DFT results

* cubic BHfRh₃ (Pm-3m), (221) surface plane: r2SCAN+rVV10 surface energy per unit area 2.75 J/m^2
* MoP2 (Cmc21), (021) surface: DFT-r2SCAN surface energy per unit area 1.61 J/m^2
* tetragonal Ag₂CdO₄Si (I-4), (001) surface plane: DFT-r2SCAN surface energy per unit area 0.62 J/m^2
* cubic Al₆Mg₄O₁₂Te (I-43m), (111) surface plane: DFT-r2SCAN (remark: may be polar) surface energy per unit area 1.78 J/m^2
* monoclinic Ge₂₄HgSc₄V₂₃ (C2), (001) surface plane: DFT-r2SCAN surface energy per unit area 1.63 J/m^2
* tetragonal Be₂FeNi₃ (P4/mmm), (110) surface plane: DFT-r2SCAN surface energy per unit area 2.67 J/m^2
* tetragonal Ga₃Ti₂ (P4/m), (110) surface plane: DFT-r2SCAN surface energy per unit area 1.67 J/m^2
* orthorhombic Ca₂Ni₇P₄ (Pmn2₁), (130) surface plane, nonmagnetic calculation: DFT-r2SCAN surface energy per unit area 1.27 J/m^2
* Ba2InBi3 (Pnma), (001) surface: DFT-r2SCAN surface energy per unit area 0.34 J/m^2
* Gd2Pt2Cd (P4/mbm), (100) surface: DFT-r2SCAN surface energy per unit area 1.18 J/m^2
* Ag2ZnSiS4 (I-4), (123) surface: DFT-r2SCAN (remark: perhaps lowered by a distortion) surface energy per unit area 0.53 J/m^2
* rhombohedral Al₂Cd₂O₅ (R3m), (11-26) surface plane: DFT-r2SCAN surface energy per unit area 0.55 J/m^2
* cubic Cl₆Cs₂LiSb (Fm-3m), (111) surface plane: r2SCAN+rVV10 (remark: may be polar) surface energy per unit area 0.42 J/m^2
* half-Heusler AuMgSn (F-43m), (111) surface plane: DFT-r2SCAN surface energy per unit area 0.85 J/m^2
* monoclinic CaGa₃LaOS₆ (P2₁), (001) surface plane: DFT-r2SCAN surface energy per unit area 0.68 J/m^2
* orthorhombic N₄Nb₂Th (Cmcm), (131) surface plane: DFT-r2SCAN surface energy per unit area 1.38 J/m^2
* hexagonal Pd₃PrZn₂ (P6/mmm), (20-21) surface plane: DFT-r2SCAN surface energy per unit area 1.30 J/m^2
* hexagonal Ge₃NSc₅ (P6₃/mcm), (10-12) surface plane: DFT-r2SCAN surface energy per unit area 1.45 J/m^2
* rhombohedral Al₁₂O₂₄Se₂Sr₇Zn (R3m), (11-20) surface plane: DFT-r2SCAN (remark: perhaps lowered by a distortion) surface energy per unit area 1.51 J/m^2
* tetragonal AlRuSc (I4mm), (105) surface plane: DFT-r2SCAN surface energy per unit area 1.82 J/m^2
* tetragonal B₂CrTa₂ (P4/mbm), (221) surface plane, nonmagnetic calculation: DFT-r2SCAN surface energy per unit area 3.93 J/m^2
* CuHg2InSe4 (I-42m), (102) surface: r2SCAN+rVV10 surface energy per unit area 0.44 J/m^2
* stannite Cu2CdSiTe4 (I-42m), (103) surface: r2SCAN+rVV10 surface energy per unit area 0.54 J/m^2
* triclinic Ge₂HgO₅ (P-1), (101) surface plane: DFT-r2SCAN surface energy per unit area 0.75 J/m^2